{"formula": "fcc Cu Σ9 (221)[1-10] symmetric tilt GB", "case": "normal tension at 0 K, lateral dimensions held fixed, 40-site periodic bicrystal, 2.5 Å narrowest, boundaries 12 Å apart, 450 eV basis cutoff, strain taken against the clean bicrystal's length", "xc": "DFT (r2SCAN)", "most-stretched Cu–Cu bond length at 0% strain [Å]": 2.46, "maximum void radius under 0% tensile strain, atomic radii not subtracted [Å]": 1.9}